DFT results

gadolinium oxyselenide (10-11) [P-3m1, trigonal], 9.0 Å film | SevenNet-0 (machine-learned potential) | surface energy 1.2 J/m2
wurtzite zinc monosulfide (11-20), 5.7 Å film | PET-OMAD-S (machine-learned potential) | surface energy 0.5 J/m2